Relaxed structures from a DFT study of a Ga vacancy near the interface of Al2SiO5 on GaN(0001)

They can include metastable forms and reference structures, such as a clean host or a free molecule. Learned potentials proposed many of the starting structures, and made any amorphous part.

A periodic cell (Al30Ga74H4N75O76Si15, net moment 1 μB), relaxed in r2SCAN:
274
Lattice="11.4785 0 0 -0.4415 11.47 0 0.5053 -0.5656 23.5528" pbc="T T T"
N 3.592 0.926 0.023
N 7.244 8.613 0.038
N 1 10.139 0.03
N 0.474 1.667 0.052
N 2.699 3.968 0.077
N 8.078 5.557 0.078
N 10.287 7.85 0.056
N 9.388 10.876 0.071
Ga 8.463 0.726 0.495
Ga 5.388 1.495 0.496
Ga 7.576 3.736 0.546
Ga 3.644 7.538 0.528
Ga 10.691 3.009 0.636
Ga 4.51 4.519 0.576
Ga 1.418 5.296 0.618
Ga 9.884 6.006 0.596
Ga 6.703 6.833 0.618
Ga 0.589 8.336 0.645
Ga 5.852 9.836 0.553
Ga 2.823 10.555 0.576
Ga 2.248 2.196 0.678
Ga 8.943 9.085 0.714
Ga -0.325 11.382 0.708
N 8.477 0.689 2.475
N 5.402 1.447 2.476
N 7.604 3.743 2.513
N 4.515 4.501 2.549
N 3.622 7.564 2.527
N 5.852 9.883 2.519
N 2.762 10.619 2.541
N 2.297 2.195 2.604
N 10.696 2.983 2.583
N 1.432 5.297 2.572
N 9.835 6.043 2.557
N 6.729 6.815 2.575
N 0.567 8.337 2.579
N 8.954 9.103 2.631
N -0.339 11.381 2.627
Ga 6.723 0.187 3.159
Ga 3.647 0.925 3.18
Ga 0.533 1.704 3.237
Ga 8.919 2.468 3.162
Ga 5.839 3.231 3.152
Ga 2.754 4 3.183
Ga 11.148 4.769 3.202
Ga 8.056 5.531 3.164
Ga 4.952 6.293 3.159
Ga 1.888 7.065 3.217
Ga 10.281 7.818 3.221
Ga 7.162 8.6 3.192
Ga 4.085 9.345 3.163
Ga 1.01 10.117 3.225
Ga 9.357 10.901 3.216
N 6.73 0.181 5.121
N 3.634 0.93 5.137
N 8.936 2.463 5.119
N 5.842 3.232 5.116
N 2.749 3.992 5.147
N 11.15 4.762 5.149
N 8.061 5.53 5.121
N 4.954 6.295 5.125
N 7.164 8.601 5.145
N 4.079 9.358 5.128
N 0.543 1.699 5.184
N 1.871 7.066 5.162
N 10.275 7.832 5.17
N 0.994 10.124 5.175
N 9.37 10.896 5.162
Ga 7.616 3.743 5.738
Ga 4.517 4.513 5.745
Ga 6.725 6.806 5.742
Ga 11.578 -0.086 5.818
Ga 8.488 0.694 5.787
Ga 5.396 1.447 5.751
Ga 2.316 2.206 5.793
Ga 10.696 2.982 5.781
Ga 1.435 5.279 5.779
Ga 9.827 6.039 5.766
Ga 3.643 7.578 5.771
Ga 0.562 8.345 5.819
Ga 8.931 9.105 5.782
Ga 5.835 9.869 5.781
Ga 2.762 10.621 5.808
N 8.496 0.695 7.74
N 5.382 1.45 7.694
N 10.706 2.986 7.734
N 7.623 3.742 7.688
N 4.514 4.514 7.724
N 1.443 5.283 7.727
N 9.841 6.038 7.711
N 6.725 6.804 7.69
N 3.638 7.574 7.713
N 8.934 9.102 7.735
N 5.828 9.869 7.739
N 11.568 -0.09 7.781
N 2.312 2.2 7.761
N 0.574 8.359 7.774
N 2.753 10.618 7.774
Ga 6.715 0.198 8.343
Ga 5.843 3.237 8.282
Ga 2.757 4.004 8.348
Ga 8.061 5.537 8.296
Ga 4.955 6.3 8.329
Ga 10.274 7.828 8.345
Ga 3.646 0.923 8.401
Ga 0.528 1.699 8.387
Ga 8.946 2.481 8.371
Ga 11.165 4.767 8.361
Ga 1.896 7.06 8.391
Ga 7.163 8.585 8.354
Ga 4.069 9.328 8.423
Ga 9.351 10.874 8.417
Ga 0.992 10.147 8.456
N 6.011 3.077 10.184
N 8.083 5.552 10.228
N 4.988 6.524 10.245
N 6.704 0.226 10.27
N 0.491 1.685 10.349
N 8.967 2.495 10.336
N 2.512 3.942 10.283
N 11.181 4.766 10.319
N 1.892 7.065 10.33
N 10.295 7.817 10.276
N 7.159 8.583 10.296
N 3.636 0.907 10.373
N 4.064 9.297 10.379
N 9.303 10.866 10.396
N 0.974 10.187 10.461
Ga 2.278 2.151 10.924
Ga 7.637 3.814 10.882
Ga 9.839 6.054 10.863
Ga 6.757 6.788 10.909
Ga 0.559 8.345 10.918
Ga 5.84 9.876 10.9
Ga 8.434 0.722 10.965
Ga 5.373 1.436 10.993
Ga 10.715 3.012 10.988
Ga 1.433 5.347 11.031
Ga 8.921 9.031 11.005
Ga 11.476 -0.066 11.053
Ga 2.8 10.584 11.122
Ga 3.599 7.531 11.173
H 9.064 8.679 12.484
O 6.005 10.33 12.61
O 7.573 3.832 12.715
O 9.783 5.68 12.704
O 6.846 6.417 12.68
O 0.846 8.25 12.707
O 8.319 1.083 12.833
O 5.434 1.817 12.816
O 2.184 2.004 12.753
O 11.053 0.364 12.906
O 11.095 3.163 12.894
O 1.175 5.473 12.91
O 3.535 7.136 12.944
O 3.291 10.433 12.881
O 3.967 4.065 13.083
Al 7.081 2.265 13.421
Al 0.582 1.76 13.537
Al 11.119 4.837 13.517
Al 8.183 5.43 13.528
Al 3.822 2.302 13.639
Al 9.471 0.174 13.886
Al 2.224 6.558 13.9
O 8.133 10.068 14.017
Si 6.441 10.059 14.103
Si 0.541 8.807 14.172
Al 6.317 7.019 14.289
Si 2.852 10.804 14.377
Si 4.271 4.676 14.534
O 1.321 10.194 14.451
O 3.442 0.899 14.644
O 8.101 7.013 14.638
O 5.924 8.633 14.63
O 10.496 8.82 14.559
O 5.555 5.563 14.849
O 8.793 4.462 14.875
Al 8.823 8.608 14.873
O 7.1 2.405 15.095
O 1.185 7.529 15.058
O 6.475 -0.293 15.164
O 0.759 1.742 15.211
O 2.969 5.481 15.214
O 4.138 3.203 15.31
O 11.196 5.261 15.292
O 9.7 0.762 15.458
O 3.545 10.283 15.842
Si 9.765 4.765 16.056
Al 0.11 6.776 16.423
O 8.593 9.223 16.434
Al 1.087 0.872 16.604
Si 6.676 2.44 16.593
Al 5.611 -0.395 16.655
O 5.344 1.485 16.909
Al 3.689 2.381 16.861
O 10.1 3.388 16.902
O 0.758 10.613 16.89
Al 9.503 1.372 17.008
Al 2.761 5.02 17.046
O 9.674 6.122 16.974
O 1.736 3.514 17.052
O 6.577 3.894 17.235
O 2.705 0.984 17.347
O 1.448 6.195 17.445
O 11.151 8.169 17.383
Al 2.651 10.635 17.393
O 7.802 1.636 17.538
O 3.884 6.607 17.741
O 6.697 6.8 17.744
Al 11.687 3.256 17.778
Si 8.133 9.705 17.846
O 6.521 10.132 17.767
O 11.297 1.4 17.908
O 3.981 3.868 17.876
Si 0.38 9.44 17.964
O 9.359 -0.278 18.237
Al 8.417 6.748 18.237
O 2.011 9.062 18.192
O 4.199 10.785 18.221
Al 2.399 7.338 18.464
Al 5.568 4.089 18.635
Si 5.316 6.908 18.551
O 8.43 8.455 18.847
O 11.301 4.115 19.244
Al 5.438 10.075 19.23
O 11.229 10.188 19.215
Al 10.74 0.144 19.262
O 8.799 5.321 19.291
O 4.965 8.312 19.314
Al 7.543 1.719 19.387
O 9.153 2.553 19.488
O 5.407 5.596 19.579
O 6.214 2.815 19.659
Si 9.725 4.106 19.708
O 7.087 0.073 19.953
O 2.063 6.976 20.071
O 10.678 0.899 20.911
O 5.354 10.036 21.096
O 1.746 -0.369 21.29
O 1.415 2.566 21.292
O 10.081 3.825 21.333
O 2.328 4.727 21.297
O 9.39 7.313 21.293
O 8.048 9.873 21.345
O 7.654 1.935 21.364
O 4.61 2.606 21.418
O 6.365 7.496 21.35
O 0.238 8.649 21.447
O 2.939 9.054 21.357
Al 9.426 2.137 21.543
Si 6.243 2.922 21.522
Al 0.45 4.233 21.534
O 6.71 4.465 21.513
Al 5.687 5.871 21.512
O 0.264 6.019 21.462
Si 2.435 6.352 21.499
O 4.064 6.676 21.506
Al 4.618 8.436 21.51
Si 6.759 10.818 21.481
Al 7.937 8.152 21.686
Al 0.832 0.991 21.75
Al 3.048 3.205 21.781
Si 10.875 7.318 21.85
Si 1.525 9.594 21.805
H 4.053 0.364 22.555
H 8.545 4.999 22.61
H 9.896 10.234 22.605
N 7.182 -0.34 23.259
N 9.468 1.932 23.436
N 6.316 2.691 23.424
N 2.318 6.523 23.365
N 11.698 4.17 23.497
N 5.482 5.717 23.53
N 4.635 8.737 23.486

A periodic cell (Al30Ga74H4N75O76Si15, charge +4, net moment 1 μB), relaxed in r2SCAN:
274
Lattice="11.4785 0 0 -0.4415 11.47 0 0.5053 -0.5656 23.5528" pbc="T T T"
N 3.599 0.924 0.032
N 4.984 6.281 0.011
N 1 10.14 0.034
N 0.479 1.665 0.055
N 2.708 3.966 0.093
N 8.082 5.556 0.101
N 10.286 7.85 0.058
N 7.248 8.612 0.062
N 9.393 10.874 0.078
Ga 8.467 0.72 0.483
Ga 5.395 1.487 0.492
Ga 7.584 3.733 0.546
Ga 3.646 7.538 0.526
Ga 5.855 9.841 0.548
Ga 10.698 3.005 0.632
Ga 4.515 4.514 0.582
Ga 1.421 5.294 0.611
Ga 9.895 6.008 0.587
Ga 6.71 6.834 0.625
Ga 0.587 8.34 0.637
Ga 2.821 10.554 0.565
Ga 2.252 2.19 0.67
Ga 8.955 9.086 0.712
Ga -0.318 11.382 0.705
N 8.493 0.689 2.482
N 5.415 1.445 2.497
N 7.621 3.74 2.537
N 5.864 9.887 2.53
N 2.771 10.621 2.547
N 2.31 2.192 2.608
N 10.714 2.983 2.594
N 4.528 4.5 2.595
N 1.443 5.298 2.577
N 9.855 6.045 2.566
N 6.744 6.816 2.608
N 3.636 7.567 2.553
N 0.579 8.341 2.583
N 8.971 9.105 2.641
N -0.323 11.382 2.636
Ga 6.743 0.186 3.144
Ga 8.945 2.461 3.146
Ga 5.861 3.222 3.135
Ga 8.085 5.531 3.138
Ga 4.965 6.302 3.141
Ga 4.096 9.357 3.143
Ga 3.654 0.922 3.164
Ga 0.549 1.702 3.228
Ga 2.747 3.993 3.158
Ga 11.165 4.769 3.191
Ga 1.891 7.065 3.197
Ga 10.299 7.822 3.209
Ga 7.181 8.613 3.17
Ga 1.024 10.118 3.218
Ga 9.375 10.904 3.201
N 6.76 0.179 5.133
N 3.65 0.931 5.148
N 8.973 2.463 5.133
N 8.104 5.533 5.127
N 4.096 9.379 5.137
N 0.572 1.7 5.197
N 5.876 3.223 5.174
N 2.741 3.984 5.151
N 11.182 4.765 5.16
N 4.978 6.308 5.191
N 1.882 7.067 5.162
N 10.301 7.839 5.181
N 7.19 8.617 5.151
N 1.018 10.125 5.192
N 9.393 10.902 5.164
Ga 4.499 4.495 5.63
Ga 5.408 1.405 5.708
Ga 7.681 3.752 5.685
Ga 9.875 6.046 5.75
Ga 6.794 6.822 5.663
Ga 3.624 7.618 5.712
Ga 11.599 -0.082 5.797
Ga 8.52 0.694 5.772
Ga 2.337 2.197 5.795
Ga 10.738 2.987 5.77
Ga 1.454 5.292 5.782
Ga 0.587 8.348 5.814
Ga 8.965 9.118 5.756
Ga 5.853 9.873 5.763
Ga 2.776 10.632 5.812
N 8.528 0.704 7.749
N 5.407 1.444 7.726
N 10.753 3.001 7.746
N 7.668 3.757 7.728
N 4.521 4.501 7.716
N 9.884 6.042 7.714
N 6.784 6.81 7.699
N 3.658 7.583 7.722
N 8.96 9.108 7.734
N 5.844 9.881 7.746
N 11.588 -0.082 7.777
N 2.362 2.191 7.796
N 1.487 5.311 7.757
N 0.621 8.351 7.794
N 2.789 10.628 7.812
Ga 5.885 3.231 7.904
Ga 4.994 6.308 7.867
Ga 6.757 0.207 8.334
Ga 9.004 2.474 8.342
Ga 8.125 5.554 8.277
Ga 10.308 7.837 8.308
Ga 7.187 8.615 8.292
Ga 0.566 1.696 8.376
Ga 2.756 4 8.355
Ga 11.213 4.78 8.367
Ga 4.096 9.323 8.423
Ga 1.003 10.152 8.419
Ga 9.384 10.878 8.397
Ga 3.687 0.923 8.457
Ga 1.943 7.071 8.463
N 8.175 5.594 10.228
N 6.766 0.224 10.251
N 0.549 1.679 10.343
N 9.029 2.499 10.323
N 2.54 3.951 10.299
N 11.257 4.79 10.343
N 10.3 7.846 10.251
N 7.153 8.603 10.258
N 1.98 7.125 10.434
N 4.088 9.279 10.384
N 0.948 10.19 10.432
N 9.324 10.87 10.409
N 3.715 0.886 10.491
N 5.58 3.983 10.625
Ga 5.858 9.855 10.846
N 4.924 4.815 10.914
Ga 9.981 6.096 10.896
Ga 0.538 8.36 10.886
Ga 8.474 0.738 10.964
Ga 2.321 2.162 10.963
Ga 10.83 3.019 10.992
Ga 8.031 3.906 11.002
Ga 7.142 6.94 11.04
Ga 8.972 9.069 10.988
Ga 2.731 10.581 11.032
Ga 11.496 -0.043 11.063
Ga 1.523 5.38 11.108
Ga 5.412 0.842 11.433
Ga 3.276 8.023 11.697
H 8.817 8.391 12.376
O 5.699 10.691 12.521
O 6.661 6.321 12.611
O 7.596 3.891 12.727
O 9.731 5.7 12.721
O 0.792 8.175 12.672
O 3.114 9.816 12.747
O 8.303 1.136 12.81
O 5.497 2.043 12.762
O 2.104 2.106 12.772
O 11.02 0.379 12.884
O 11.014 3.158 12.903
O 1.146 5.433 12.961
O 3.881 4.068 13.138
O 3.529 7.019 13.153
Al 7.126 2.338 13.456
Al 0.53 1.771 13.555
Al 3.766 2.283 13.618
Al 11.067 4.822 13.553
Al 8.131 5.491 13.613
O 7.989 10.099 13.782
Al 9.439 0.18 13.86
O 3.648 0.586 14.022
Si 6.308 10.17 13.962
Al 2.157 6.437 14.061
Si 0.425 8.748 14.13
Al 6.094 7.016 14.199
O 5.751 8.685 14.165
Si 2.811 10.544 14.238
O 10.35 8.84 14.37
O 1.223 10.14 14.368
Si 4.206 4.596 14.614
O 7.902 7.072 14.551
Al 8.688 8.652 14.759
O 8.754 4.492 14.899
O 5.494 5.516 14.852
O 7.091 2.396 15.117
O 1.045 7.487 15.055
O 6.43 -0.32 15.153
O 0.832 1.718 15.201
O 4.043 3.059 15.298
O 11.175 5.203 15.316
O 2.924 5.391 15.331
O 9.691 0.758 15.424
O 3.467 10.195 15.734
Si 9.747 4.717 16.09
O 8.446 9.343 16.274
Al 11.507 6.736 16.496
Al 1.061 0.84 16.609
Si 6.674 2.434 16.626
Al 5.628 -0.377 16.687
O 0.719 10.581 16.845
O 5.335 1.482 16.922
O 10.09 3.336 16.898
Al 9.489 1.314 17.01
Al 3.653 2.392 16.957
O 9.65 6.098 16.971
O 2.728 0.917 17.21
O 1.755 3.458 17.163
O 6.583 3.898 17.235
Al 2.728 5.008 17.174
O 11.06 8.194 17.325
Al 2.618 10.561 17.305
O 7.795 1.613 17.543
O 1.394 6.187 17.489
O 6.653 6.788 17.73
O 6.489 10.151 17.75
Al 11.665 3.214 17.825
O 3.839 6.584 17.779
Si 8.102 9.716 17.763
O 11.292 1.368 17.907
O 4.011 3.878 17.897
Si 0.332 9.427 17.941
O 1.96 9.029 18.149
O 9.365 -0.296 18.177
Al 8.373 6.723 18.241
O 4.158 10.726 18.154
Al 2.365 7.337 18.501
Si 5.288 6.902 18.569
Al 5.603 4.105 18.66
O 8.444 8.454 18.713
O 11.266 4.124 19.245
Al 5.403 10.073 19.228
O 11.213 10.169 19.206
Al 10.713 0.112 19.278
O 8.757 5.304 19.288
O 4.948 8.312 19.314
Al 7.536 1.711 19.406
O 9.141 2.542 19.497
O 5.408 5.601 19.601
O 6.214 2.813 19.666
Si 9.697 4.102 19.728
O 7.076 0.06 19.935
O 2.053 6.979 20.105
O 10.665 0.885 20.914
O 5.337 10.042 21.095
O 1.74 -0.373 21.285
O 1.408 2.567 21.295
O 10.064 3.819 21.347
O 2.328 4.726 21.314
O 9.38 7.321 21.284
O 8.038 9.866 21.333
O 7.641 1.911 21.377
O 4.612 2.592 21.436
O 6.363 7.501 21.365
O 2.939 9.051 21.369
Si 6.24 2.914 21.536
Al 0.442 4.23 21.541
O 6.707 4.457 21.533
Al 5.693 5.87 21.527
O 0.243 6.008 21.469
Si 2.444 6.347 21.523
O 4.07 6.673 21.53
Al 4.616 8.438 21.523
O 0.233 8.647 21.45
Si 6.751 10.814 21.471
Al 9.419 2.126 21.55
Al 0.829 0.987 21.746
Al 7.933 8.152 21.711
Al 3.048 3.2 21.788
Si 10.867 7.317 21.843
Si 1.521 9.592 21.802
H 4.064 0.366 22.563
H 8.546 4.997 22.633
H 9.909 10.23 22.611
N 7.185 -0.349 23.262
N 9.47 1.929 23.449
N 2.321 6.521 23.383
N 6.322 2.688 23.45
N 11.701 4.166 23.508
N 4.638 8.737 23.503

A periodic cell (Al30Ga74H4N75O76Si15, charge +2, net moment 1 μB), relaxed in r2SCAN:
274
Lattice="11.4785 0 0 -0.4415 11.47 0 0.5053 -0.5656 23.5528" pbc="T T T"
N 3.583 0.907 0.023
N 0.987 10.127 0.032
N 0.458 1.651 0.051
N 2.685 3.952 0.078
N 8.062 5.542 0.096
N 10.271 7.837 0.059
N 7.232 8.597 0.065
N 9.374 10.859 0.084
Ga 8.451 0.708 0.501
Ga 5.378 1.472 0.494
Ga 7.564 3.718 0.55
Ga 3.629 7.525 0.524
Ga 10.679 2.994 0.631
Ga 4.494 4.501 0.575
Ga 1.399 5.282 0.603
Ga 9.874 5.99 0.589
Ga 6.69 6.816 0.629
Ga 0.574 8.323 0.64
Ga 5.839 9.824 0.56
Ga 2.808 10.539 0.574
Ga 2.235 2.175 0.664
Ga 8.936 9.069 0.725
Ga -0.336 11.367 0.709
N 8.467 0.669 2.492
N 5.392 1.421 2.484
N 7.597 3.721 2.526
N 3.611 7.547 2.535
N 5.841 9.863 2.537
N 2.75 10.599 2.549
N 2.285 2.166 2.594
N 10.687 2.962 2.587
N 4.503 4.479 2.563
N 1.417 5.281 2.562
N 9.826 6.025 2.562
N 6.721 6.795 2.597
N 0.557 8.32 2.582
N 8.944 9.084 2.647
N -0.35 11.36 2.634
Ga 5.833 3.203 3.136
Ga 4.939 6.276 3.144
Ga 6.713 0.166 3.162
Ga 3.634 0.903 3.174
Ga 0.524 1.683 3.233
Ga 8.915 2.446 3.162
Ga 2.724 3.971 3.15
Ga 11.139 4.748 3.193
Ga 8.053 5.509 3.155
Ga 1.873 7.043 3.205
Ga 10.274 7.799 3.216
Ga 7.153 8.583 3.192
Ga 4.072 9.328 3.159
Ga 1 10.098 3.225
Ga 9.349 10.882 3.216
N 6.722 0.154 5.144
N 3.628 0.905 5.146
N 8.931 2.441 5.139
N 5.842 3.197 5.124
N 2.707 3.952 5.112
N 11.145 4.737 5.146
N 8.063 5.505 5.134
N 4.946 6.276 5.138
N 4.067 9.338 5.144
N 0.536 1.674 5.188
N 1.863 7.041 5.163
N 10.27 7.813 5.177
N 7.155 8.579 5.165
N 0.989 10.103 5.189
N 9.36 10.872 5.172
Ga 4.467 4.466 5.643
Ga 5.382 1.41 5.736
Ga 7.618 3.721 5.719
Ga 6.733 6.779 5.705
Ga 3.62 7.563 5.742
Ga 11.569 -0.105 5.813
Ga 8.485 0.669 5.787
Ga 2.307 2.176 5.801
Ga 10.701 2.961 5.78
Ga 1.428 5.25 5.775
Ga 9.84 6.017 5.754
Ga 0.559 8.321 5.812
Ga 8.929 9.084 5.777
Ga 5.821 9.844 5.782
Ga 2.752 10.604 5.817
N 4.448 4.453 7.604
N 5.378 1.436 7.736
N 10.708 2.965 7.745
N 7.608 3.726 7.736
N 1.445 5.264 7.72
N 9.86 6.017 7.705
N 6.728 6.759 7.716
N 3.645 7.533 7.745
N 8.918 9.071 7.749
N 11.551 -0.113 7.783
N 8.489 0.67 7.755
N 2.32 2.147 7.769
N 0.584 8.33 7.78
N 5.809 9.845 7.763
N 2.761 10.591 7.803
Ga 4.94 6.211 8.049
Ga 5.801 3.235 8.074
Ga 6.713 0.181 8.344
Ga 8.112 5.523 8.29
Ga 10.279 7.807 8.326
Ga 7.145 8.562 8.322
Ga 0.54 1.673 8.399
Ga 8.957 2.449 8.356
Ga 2.715 3.958 8.422
Ga 11.187 4.743 8.374
Ga 1.891 7.017 8.405
Ga 4.056 9.291 8.437
Ga 0.977 10.128 8.428
Ga 9.347 10.847 8.417
Ga 3.648 0.899 8.456
N 5.821 4.235 10.144
N 5.48 5.349 10.142
N 8.231 5.578 10.234
N 6.722 0.18 10.258
N 8.965 2.476 10.328
N 2.71 3.946 10.289
N 11.223 4.756 10.332
N 10.288 7.824 10.269
N 7.107 8.512 10.287
N 3.674 0.85 10.448
N 0.524 1.653 10.357
N 1.904 7.038 10.354
N 4.045 9.245 10.423
N 0.927 10.16 10.428
N 9.285 10.832 10.42
Ga 2.347 2.244 10.915
Ga 9.97 6.059 10.894
Ga 0.526 8.325 10.883
Ga 5.846 9.797 10.887
Ga 8.436 0.708 10.969
Ga 10.788 2.997 10.978
Ga 7.879 3.878 10.954
Ga 1.567 5.22 11.006
Ga 6.967 6.776 10.973
Ga 8.923 9.012 11.004
Ga 11.47 -0.06 11.052
Ga 2.682 10.579 11.1
Ga 5.345 0.82 11.399
Ga 3.284 7.802 11.441
H 8.857 8.454 12.431
O 5.847 10.625 12.535
O 0.994 8.311 12.646
O 7.609 3.878 12.73
O 9.797 5.701 12.739
O 6.785 6.363 12.687
O 8.314 1.136 12.816
O 5.464 1.952 12.795
O 2.19 2.075 12.753
O 3.253 10.363 12.846
O 11.058 0.383 12.894
O 11.079 3.162 12.893
O 1.204 5.46 12.902
O 3.566 7.114 13.046
O 3.993 4.141 13.172
Al 7.115 2.326 13.442
Al 0.6 1.776 13.533
Al 11.152 4.833 13.515
Al 8.204 5.492 13.592
Al 3.794 2.384 13.658
O 8.079 10.125 13.842
Al 9.482 0.22 13.86
Al 2.223 6.476 13.97
Si 6.398 10.17 14.001
Si 0.553 8.81 14.117
Al 6.267 7.061 14.275
O 5.852 8.703 14.316
O 10.47 8.877 14.326
Si 2.854 10.792 14.365
O 3.518 0.882 14.536
O 1.327 10.184 14.46
Si 4.293 4.695 14.639
O 8.057 7.094 14.598
Al 8.817 8.686 14.759
O 8.736 4.511 14.937
O 5.551 5.629 14.931
O 1.12 7.501 15.006
O 6.472 -0.274 15.146
O 7.096 2.429 15.106
O 0.801 1.748 15.201
O 11.19 5.237 15.287
O 2.965 5.474 15.3
O 9.687 0.801 15.429
O 4.143 3.198 15.361
O 3.553 10.292 15.826
Si 9.771 4.76 16.079
O 8.559 9.36 16.288
Al 0.083 6.774 16.434
Al 1.118 0.942 16.635
Si 6.698 2.453 16.615
Al 5.625 -0.391 16.66
O 5.378 1.482 16.925
Al 3.756 2.389 16.927
O 10.094 3.394 16.93
O 0.78 10.675 16.894
Al 9.514 1.351 17.011
O 9.699 6.133 16.979
O 1.692 3.533 17.128
Al 2.726 5.018 17.132
O 11.125 8.251 17.241
O 2.75 1.006 17.334
O 6.566 3.904 17.25
Al 2.655 10.645 17.388
O 7.821 1.645 17.543
O 1.418 6.229 17.468
O 6.682 6.806 17.732
O 6.519 10.137 17.726
O 3.863 6.598 17.776
Si 8.14 9.73 17.754
O 11.298 1.412 17.927
Al 11.652 3.268 17.856
O 3.978 3.872 17.926
Si 0.369 9.468 17.918
O 9.373 -0.269 18.184
Al 8.405 6.743 18.225
O 1.992 9.067 18.164
O 4.205 10.778 18.211
Al 2.389 7.36 18.488
Si 5.311 6.908 18.56
Al 5.579 4.094 18.668
O 8.476 8.469 18.714
Al 5.452 10.077 19.225
O 11.208 10.166 19.191
Al 10.73 0.127 19.266
O 11.27 4.125 19.321
O 8.766 5.321 19.284
O 4.972 8.318 19.31
Al 7.535 1.704 19.397
O 9.131 2.556 19.514
O 5.422 5.604 19.592
O 6.204 2.796 19.664
Si 9.678 4.113 19.752
O 7.105 0.042 19.931
O 2.046 6.983 20.087
O 10.655 0.886 20.911
O 5.346 10.04 21.097
O 1.723 -0.382 21.283
O 1.394 2.556 21.287
O 2.314 4.719 21.291
O 9.37 7.31 21.287
O 8.04 9.851 21.346
O 7.626 1.893 21.375
O 4.594 2.589 21.423
O 10.023 3.828 21.372
O 6.355 7.492 21.365
O 2.931 9.054 21.362
Si 6.224 2.9 21.533
Al 0.422 4.224 21.508
O 6.693 4.444 21.522
Al 5.681 5.863 21.524
O 0.24 6.009 21.464
Si 2.428 6.342 21.505
O 4.057 6.67 21.51
Al 4.609 8.437 21.516
O 0.221 8.641 21.45
Si 6.757 10.806 21.481
Al 9.402 2.121 21.554
Al 0.814 0.98 21.748
Al 7.923 8.139 21.722
Al 3.029 3.193 21.777
Si 10.857 7.311 21.848
Si 1.511 9.585 21.803
H 4.048 0.341 22.554
H 8.527 4.979 22.628
H 9.882 10.216 22.617
N 7.176 -0.361 23.267
N 9.452 1.913 23.447
N 6.303 2.673 23.437
N 2.306 6.51 23.367
N 11.681 4.154 23.491
N 5.471 5.702 23.545
N 4.625 8.725 23.496
